Relaxed structures from a DFT study of interstitial Ni at the Ga core of the 90° Shockley partial in GaP (F-43m)

They can include metastable forms and reference structures, such as a clean host or a free molecule. Learned potentials proposed many of the starting structures, and made any amorphous part.

The defect in the dipole's cell (Ga288NiP288, charge +3, net moment 1 μB), relaxed in r2SCAN:
577
Lattice="18.8726 -18.9398 0.0166 21.1277 18.9398 -0.0294 0 0 15.4207" pbc="T T T"
P 19.641 -16.178 0.017
Ga 21.836 -15.368 0.024
P 15.072 -13.02 0.013
P 21.743 -13.01 0.014
Ga 17.303 -12.228 0.014
Ga 23.93 -12.174 0.012
P 10.558 -9.867 0.021
P 17.277 -9.863 0.007
P 23.917 -9.829 0.004
Ga 19.505 -9.075 0.006
P 26.159 -6.705 -0.001
Ga 28.376 -5.953 0.018
Ga 8.293 -5.861 0.015
P 28.442 -3.589 0.012
P 8.233 -3.471 0.016
Ga 3.666 -2.757 0.019
Ga 1.059 0.401 0.021
Ga 13.561 0.461 0.039
P 34.08 2.709 0.003
P 7.318 2.819 -0.001
Ga 36.307 3.557 -0.009
P 16.028 5.906 -0.004
P 22.681 5.927 -0.008
P 29.428 5.861 0.032
Ga 11.668 6.743 -0.013
Ga 18.256 6.697 -0.009
Ga 24.926 6.71 -0.001
Ga 31.675 6.677 0
P 11.67 9.07 -0.007
P 18.283 9.054 -0.002
P 24.963 9.079 -0.003
Ga 13.882 9.824 0.025
Ga 20.5 9.857 -0.009
Ga 27.202 9.873 0.01
P 20.467 12.22 -0.011
P 27.188 12.253 -0.005
Ga 16.055 12.947 -0.009
Ga 22.683 13.015 -0.012
P 22.578 15.378 -0.02
Ga 18.132 16.148 -0.021
P 3.319 -0.401 0.081
Ga 7.653 0.474 0.065
Ga 29.414 3.472 0.085
P 13.856 12.165 0.067
Ga 30.665 -2.891 0.222
P 31.268 -0.6 0.748
P 33.334 -0.602 1.641
Ga 10.827 0.674 1.69
P 11.783 -3.462 1.816
Ga 23.414 0.409 1.848
P 16.325 -16.175 1.938
Ga 18.539 -15.372 1.945
P 18.427 -13.015 1.94
P 25.031 -12.962 1.927
Ga 13.912 -12.266 1.941
Ga 20.639 -12.222 1.941
P 13.91 -9.878 1.934
P 20.612 -9.863 1.932
P 27.212 -9.831 1.922
Ga 16.155 -9.086 1.936
Ga 22.821 -9.062 1.934
Ga 29.436 -9.121 1.931
P 29.433 -6.793 1.934
P 16.201 -6.711 1.934
P 22.857 -6.706 1.925
P 9.452 -6.641 1.94
Ga 11.711 -5.861 1.882
Ga 18.448 -5.927 1.928
Ga 25.072 -5.929 1.924
P 18.577 -3.559 1.926
P 25.168 -3.569 1.915
Ga 33.757 -2.923 1.931
Ga 14.115 -2.764 1.897
Ga 20.827 -2.753 1.915
Ga 27.383 -2.818 1.932
P 27.706 -0.46 1.861
P 14.546 -0.418 1.935
P 21.147 -0.399 1.892
Ga 16.792 0.395 1.901
Ga 37.764 0.408 1.897
P 16.992 2.749 1.902
P 4.069 2.768 1.931
P 23.69 2.761 1.902
P 10.457 2.949 1.932
Ga 32.837 3.427 1.931
Ga 25.975 3.525 1.913
Ga 6.219 3.64 1.921
Ga 19.235 3.557 1.903
Ga 12.678 3.67 1.946
P 32.791 5.831 1.919
P 19.346 5.913 1.917
P 26.05 5.897 1.92
P 12.745 5.991 1.927
Ga 14.968 6.714 1.931
Ga 21.575 6.717 1.917
Ga 8.344 6.782 1.895
P 14.981 9.053 1.945
P 21.612 9.079 1.92
P 28.333 9.063 1.937
Ga 17.188 9.842 1.927
Ga 23.842 9.874 1.922
P 17.153 12.194 1.928
P 23.821 12.242 1.917
Ga 19.352 12.999 1.917
Ga 26.051 13.047 1.923
P 19.243 15.358 1.906
Ga 21.436 16.166 1.906
P 21.125 18.528 1.913
Ga 9.438 -9.044 1.951
Ga 31.632 -6.05 2.038
P 4.847 -3.522 1.95
Ga 7.077 -2.679 1.977
Ga 4.469 0.419 1.982
Ga 28.308 6.669 1.963
P 6.792 -0.312 2.097
P 30.488 2.654 2.064
P 31.592 -3.715 2.171
Ga 29.861 0.365 2.373
P 11.339 -0.4 3.67
Ga 26.601 0.386 3.74
Ga 34.305 0.384 3.715
P 12.819 -6.655 3.838
P 28.332 -3.762 3.847
P 21.895 -3.556 3.842
Ga 17.478 -2.759 3.847
Ga 24.121 -2.764 3.839
Ga 10.721 -2.722 3.787
P 24.392 -0.407 3.811
P 36.605 -0.418 3.762
Ga 1.093 0.404 3.848
Ga 20.07 0.405 3.832
P 34.051 2.732 3.837
P 13.736 2.777 3.829
P 20.322 2.759 3.829
Ga 36.299 3.545 3.827
Ga 15.952 3.562 3.841
Ga 22.577 3.559 3.828
P 22.685 5.923 3.84
P 9.442 6.067 3.83
Ga 18.259 6.701 3.847
Ga 24.932 6.711 3.844
P 24.973 9.086 3.846
Ga 20.499 9.858 3.848
P 20.465 12.218 3.844
P 27.219 12.283 3.848
Ga 22.679 13.012 3.842
P 22.568 15.373 3.834
Ga 18.132 16.167 3.825
P 19.651 -16.178 3.87
Ga 21.848 -15.372 3.879
P 15.067 -13.031 3.864
P 21.741 -13.018 3.869
Ga 17.3 -12.237 3.864
Ga 23.935 -12.212 3.87
P 10.558 -9.875 3.873
P 17.279 -9.872 3.86
P 23.904 -9.865 3.861
Ga 12.794 -9.051 3.856
Ga 19.506 -9.081 3.859
Ga 26.107 -9.092 3.856
P 26.116 -6.758 3.854
P 19.55 -6.717 3.852
Ga 28.337 -6.08 3.861
Ga 15.086 -5.904 3.858
Ga 21.774 -5.917 3.851
Ga 8.334 -5.801 3.875
P 34.847 -3.622 3.874
P 15.187 -3.525 3.861
P 8.349 -3.377 3.88
Ga 3.649 -2.763 3.868
P 3.341 -0.4 3.876
P 17.795 -0.403 3.86
Ga 13.54 0.423 3.874
P 27.07 2.716 3.865
P 7.247 2.902 3.874
Ga 9.395 3.759 3.883
P 16.04 5.912 3.853
P 29.423 5.855 3.916
Ga 31.676 6.665 3.855
Ga 11.661 6.769 3.855
P 11.665 9.095 3.855
P 18.286 9.055 3.85
Ga 13.888 9.811 3.881
Ga 27.215 9.891 3.857
P 13.873 12.143 3.922
Ga 16.055 12.962 3.861
Ga 29.399 3.466 3.983
Ga 30.449 -2.919 4.1
Ga 7.719 0.605 4.121
P 29.88 -0.612 4.642
Ga 9.93 0.628 5.213
P 27.804 -0.602 5.507
P 33.428 -0.468 5.69
Ga 37.737 0.398 5.7
P 10.504 2.86 5.714
Ga 12.696 3.621 5.741
P 21.133 18.538 5.736
P 16.303 -16.183 5.787
Ga 18.525 -15.384 5.795
P 18.418 -13.025 5.794
P 25.028 -12.964 5.813
Ga 13.946 -12.228 5.792
Ga 20.632 -12.231 5.796
P 13.927 -9.854 5.78
P 20.605 -9.871 5.789
P 27.212 -9.828 5.79
Ga 9.438 -9.051 5.801
Ga 16.168 -9.076 5.784
Ga 22.814 -9.072 5.786
Ga 29.433 -9.104 5.803
P 29.433 -6.772 5.808
P 9.45 -6.65 5.799
P 16.211 -6.707 5.774
P 22.846 -6.718 5.781
Ga 25.061 -5.954 5.783
Ga 11.707 -5.858 5.783
Ga 18.454 -5.924 5.776
P 4.811 -3.557 5.79
P 18.582 -3.559 5.766
P 25.136 -3.603 5.776
P 11.764 -3.457 5.784
Ga 27.346 -2.909 5.757
Ga 20.83 -2.754 5.768
Ga 33.739 -2.832 5.787
Ga 7.025 -2.713 5.796
Ga 14.085 -2.726 5.807
P 21.136 -0.399 5.759
Ga 4.314 0.41 5.846
Ga 16.719 0.406 5.801
Ga 23.377 0.42 5.75
P 4.051 2.77 5.803
P 17.014 2.756 5.766
P 23.667 2.769 5.765
Ga 32.92 3.535 5.804
Ga 6.209 3.635 5.817
Ga 19.251 3.554 5.764
Ga 25.939 3.55 5.765
P 19.352 5.913 5.772
P 26.037 5.915 5.779
P 32.84 5.902 5.781
P 12.748 5.958 5.763
Ga 14.964 6.71 5.782
Ga 21.58 6.71 5.769
Ga 28.293 6.692 5.818
Ga 8.345 6.781 5.774
P 14.981 9.05 5.805
P 21.611 9.071 5.773
P 28.327 9.075 5.792
Ga 17.191 9.835 5.779
Ga 23.839 9.86 5.774
P 17.161 12.183 5.778
P 23.809 12.225 5.769
Ga 19.354 13.007 5.77
Ga 26.034 13.02 5.771
P 19.243 15.37 5.757
Ga 21.438 16.174 5.76
Ga 31.641 -6.04 5.862
P 31.61 -3.7 5.946
P 6.523 -0.385 5.888
P 14.416 -0.362 5.885
P 30.683 2.7 5.924
Ga 31.289 0.406 6.229
P 9.877 -0.378 7.409
Ga 10.426 -2.709 7.631
P 24.542 -0.403 7.616
Ga 26.852 0.391 7.574
Ga 34.543 0.369 7.571
Ga 9.468 3.668 7.647
P 19.634 -16.18 7.728
Ga 21.828 -15.371 7.737
P 15.071 -13.022 7.723
P 21.741 -13.011 7.727
Ga 17.303 -12.231 7.723
Ga 23.928 -12.176 7.725
P 10.557 -9.869 7.731
P 17.278 -9.866 7.715
P 23.916 -9.83 7.718
Ga 12.801 -9.073 7.711
Ga 19.506 -9.076 7.715
Ga 26.127 -9.052 7.717
P 12.844 -6.691 7.69
P 19.548 -6.712 7.707
P 26.158 -6.704 7.715
Ga 28.377 -5.953 7.729
Ga 8.271 -5.892 7.727
Ga 15.103 -5.926 7.704
Ga 21.774 -5.913 7.707
P 15.23 -3.557 7.693
P 28.443 -3.588 7.722
P 34.841 -3.646 7.701
P 8.191 -3.519 7.727
P 21.9 -3.548 7.697
Ga 3.661 -2.761 7.729
Ga 17.503 -2.77 7.696
Ga 24.13 -2.749 7.696
P 17.834 -0.417 7.684
P 36.752 -0.424 7.662
Ga 1.054 0.399 7.73
Ga 20.072 0.407 7.679
P 27.104 2.736 7.669
P 34.08 2.709 7.714
P 7.325 2.793 7.714
P 20.33 2.76 7.693
P 13.771 2.904 7.694
Ga 16.002 3.607 7.694
Ga 22.577 3.567 7.694
Ga 36.306 3.556 7.701
P 16.062 5.946 7.708
P 22.68 5.925 7.702
P 29.427 5.86 7.742
P 9.456 5.995 7.679
Ga 11.666 6.736 7.691
Ga 18.277 6.722 7.701
Ga 24.923 6.704 7.709
Ga 31.674 6.676 7.71
P 11.669 9.065 7.701
P 18.294 9.072 7.708
P 24.957 9.071 7.707
Ga 13.88 9.823 7.733
Ga 20.507 9.867 7.701
Ga 27.194 9.859 7.72
P 20.469 12.226 7.699
P 27.171 12.233 7.706
Ga 16.056 12.948 7.701
Ga 22.684 13.017 7.698
P 22.575 15.378 7.691
Ga 18.133 16.148 7.689
P 3.31 -0.405 7.787
Ga 7.62 0.427 7.791
Ga 13.493 0.603 7.843
Ga 29.412 3.472 7.795
P 13.856 12.165 7.776
Ga 30.665 -2.891 7.932
P 31.268 -0.6 8.459
Ga 11.056 0.614 9.135
P 33.335 -0.602 9.351
P 11.772 -3.46 9.508
P 16.323 -16.176 9.649
P 25.033 -12.971 9.637
P 13.91 -9.879 9.644
P 20.61 -9.863 9.643
P 27.215 -9.85 9.636
Ga 16.156 -9.09 9.643
Ga 22.819 -9.06 9.644
Ga 29.434 -9.123 9.637
P 29.432 -6.795 9.643
P 16.204 -6.717 9.636
P 22.856 -6.704 9.636
P 9.45 -6.646 9.649
Ga 11.709 -5.857 9.587
Ga 18.449 -5.929 9.634
Ga 25.071 -5.925 9.637
P 18.582 -3.562 9.627
P 25.167 -3.566 9.626
Ga 33.757 -2.923 9.642
Ga 20.83 -2.752 9.622
Ga 27.383 -2.818 9.642
Ga 14.11 -2.744 9.595
P 27.705 -0.459 9.57
P 14.588 -0.403 9.645
P 21.156 -0.398 9.591
Ga 16.821 0.408 9.611
Ga 23.419 0.411 9.553
Ga 37.764 0.408 9.609
P 4.062 2.764 9.642
P 17.032 2.761 9.618
P 23.691 2.762 9.613
P 10.545 2.865 9.56
Ga 32.837 3.427 9.642
Ga 25.975 3.525 9.624
Ga 6.214 3.628 9.609
Ga 19.259 3.563 9.621
Ga 12.716 3.696 9.622
P 32.79 5.831 9.63
P 19.357 5.919 9.628
P 26.05 5.897 9.631
P 12.76 6.011 9.634
Ga 14.982 6.729 9.637
Ga 21.582 6.72 9.629
Ga 8.353 6.757 9.602
P 21.614 9.081 9.631
P 28.332 9.06 9.648
Ga 17.193 9.85 9.638
Ga 23.842 9.872 9.633
P 17.155 12.2 9.639
P 23.817 12.238 9.629
Ga 19.354 13.003 9.629
Ga 26.045 13.038 9.635
P 19.243 15.361 9.618
Ga 21.436 16.167 9.618
P 21.125 18.528 9.627
Ga 18.536 -15.373 9.657
P 18.425 -13.016 9.651
Ga 13.911 -12.267 9.651
Ga 20.636 -12.222 9.651
Ga 9.438 -9.047 9.662
Ga 31.631 -6.052 9.747
P 4.834 -3.533 9.663
Ga 7.062 -2.701 9.69
Ga 4.442 0.412 9.697
Ga 28.308 6.668 9.674
P 14.986 9.065 9.656
P 6.745 -0.338 9.813
P 30.487 2.654 9.774
P 31.592 -3.716 9.881
Ga 29.86 0.365 10.083
P 11.37 -0.389 11.26
Ga 34.305 0.384 11.426
P 12.82 -6.653 11.543
P 15.199 -3.538 11.545
Ga 17.488 -2.764 11.549
Ga 24.12 -2.76 11.55
Ga 10.739 -2.697 11.482
P 24.391 -0.404 11.521
P 36.604 -0.418 11.474
Ga 20.1 0.405 11.537
Ga 26.601 0.387 11.451
P 34.05 2.732 11.548
P 13.75 2.776 11.518
P 20.334 2.761 11.549
Ga 36.298 3.545 11.539
Ga 15.963 3.564 11.54
Ga 22.585 3.562 11.545
Ga 9.421 3.676 11.48
P 9.462 6.004 11.527
P 22.567 15.372 11.547
Ga 18.131 16.167 11.537
P 19.649 -16.178 11.583
Ga 21.845 -15.371 11.588
P 15.066 -13.031 11.575
P 21.74 -13.018 11.579
Ga 17.299 -12.237 11.575
Ga 23.933 -12.212 11.573
P 10.558 -9.875 11.584
P 17.278 -9.872 11.569
P 23.904 -9.865 11.569
Ga 19.505 -9.08 11.569
Ga 26.108 -9.096 11.562
Ga 12.793 -9.05 11.565
P 26.116 -6.761 11.563
P 19.549 -6.717 11.561
Ga 28.337 -6.081 11.57
Ga 15.09 -5.912 11.557
Ga 21.772 -5.915 11.561
Ga 8.338 -5.797 11.583
P 28.331 -3.763 11.557
P 21.894 -3.554 11.552
P 34.847 -3.622 11.586
P 8.36 -3.372 11.587
Ga 3.648 -2.766 11.582
P 3.335 -0.403 11.599
P 17.842 -0.412 11.552
Ga 1.089 0.404 11.565
Ga 13.557 0.413 11.572
P 27.07 2.717 11.577
P 7.249 2.892 11.568
P 16.046 5.914 11.561
P 22.689 5.926 11.553
P 29.423 5.855 11.628
Ga 18.264 6.704 11.555
Ga 24.934 6.713 11.557
Ga 31.676 6.666 11.566
Ga 11.663 6.772 11.551
P 11.661 9.096 11.563
P 18.288 9.057 11.561
P 24.975 9.088 11.557
Ga 13.887 9.811 11.591
Ga 20.501 9.859 11.559
Ga 27.217 9.893 11.568
P 13.872 12.143 11.633
P 20.465 12.218 11.556
P 27.222 12.285 11.558
Ga 16.055 12.962 11.573
Ga 22.679 13.011 11.555
Ga 29.399 3.466 11.694
Ga 30.448 -2.92 11.81
Ga 7.661 0.595 11.812
P 29.879 -0.613 12.353
Ga 9.93 0.625 12.766
P 27.802 -0.603 13.217
P 33.427 -0.468 13.401
Ga 37.736 0.398 13.413
P 10.513 2.886 13.434
Ga 12.709 3.666 13.394
P 16.303 -16.182 13.498
Ga 18.525 -15.383 13.507
P 18.417 -13.023 13.506
P 25.03 -12.958 13.515
Ga 13.946 -12.227 13.503
Ga 20.632 -12.229 13.506
P 13.926 -9.852 13.49
P 20.604 -9.869 13.499
P 27.217 -9.842 13.489
Ga 16.168 -9.075 13.494
Ga 22.813 -9.071 13.494
Ga 29.433 -9.105 13.513
Ga 9.44 -9.045 13.512
P 29.432 -6.773 13.519
P 16.21 -6.707 13.482
P 22.845 -6.717 13.491
P 9.457 -6.641 13.508
Ga 25.06 -5.954 13.491
Ga 11.714 -5.85 13.488
Ga 18.454 -5.925 13.486
P 4.822 -3.551 13.502
P 18.584 -3.56 13.475
P 25.134 -3.602 13.486
P 11.785 -3.445 13.48
Ga 27.345 -2.91 13.468
Ga 14.116 -2.76 13.495
Ga 20.831 -2.754 13.479
Ga 33.738 -2.832 13.498
Ga 7.043 -2.711 13.503
P 14.517 -0.411 13.522
P 21.142 -0.4 13.476
Ga 16.782 0.391 13.485
Ga 23.381 0.42 13.465
P 17.006 2.745 13.471
P 4.061 2.773 13.508
P 23.672 2.771 13.481
Ga 32.92 3.535 13.515
Ga 6.215 3.646 13.512
Ga 19.248 3.555 13.479
Ga 25.942 3.552 13.479
P 19.349 5.912 13.483
P 26.04 5.918 13.492
P 32.841 5.903 13.492
P 12.75 5.989 13.471
Ga 14.971 6.717 13.487
Ga 21.579 6.711 13.482
Ga 28.295 6.695 13.529
Ga 8.354 6.762 13.46
P 14.983 9.054 13.515
P 21.612 9.072 13.485
P 28.33 9.08 13.503
Ga 17.192 9.836 13.488
Ga 23.841 9.862 13.485
P 17.161 12.184 13.49
P 23.813 12.228 13.481
Ga 19.354 13.007 13.481
Ga 26.041 13.025 13.482
P 19.243 15.369 13.469
Ga 21.438 16.174 13.473
P 21.131 18.538 13.452
Ga 31.64 -6.04 13.573
P 6.541 -0.382 13.616
Ga 4.322 0.413 13.561
P 30.683 2.7 13.635
P 31.609 -3.701 13.657
Ga 31.288 0.406 13.939
Ni 11.483 1.333 14.886
P 10.007 -0.31 15.101
Ga 10.493 -2.68 15.348
P 24.541 -0.404 15.331
Ga 26.852 0.391 15.286
Ga 34.542 0.369 15.282
Ga 12.801 -9.071 15.421
Ga 26.129 -9.054 15.416
P 12.845 -6.687 15.4
P 19.547 -6.709 15.419
Ga 15.106 -5.93 15.416
Ga 21.774 -5.914 15.419
P 15.235 -3.562 15.408
P 34.84 -3.647 15.411
P 21.898 -3.548 15.41
Ga 17.507 -2.774 15.408
Ga 24.129 -2.75 15.407
P 17.838 -0.421 15.404
P 36.75 -0.424 15.373
Ga 20.074 0.404 15.396
P 27.106 2.736 15.381
P 13.637 2.823 15.394
P 20.326 2.759 15.406
Ga 15.947 3.554 15.388
Ga 22.575 3.568 15.406
Ga 9.446 3.706 15.379
P 9.453 6.024 15.39
